formula, space group, method, valence-band spin splitting [meV], valence-band spin-splitting constant [eV Å], SOC-induced conduction-band spin splitting [meV], k-linear conduction-band spin-splitting coefficient [eV Å]
Al2AsSe4, P4/nnc, r2SCAN with spin–orbit coupling, 0.00, 0.00, 0.00, 0.00